First-principles data

Within PBEsol, O solute at the Σ13(431)[-111] symmetric tilt grain boundary of fcc Cu (1.02 solute atoms per nm²) (remark: the same calculation in r2SCAN missed its lab check) is found to have a segregation energy from its most stable site in bulk Cu (negative if bound) (most stable site) of -1.24 eV.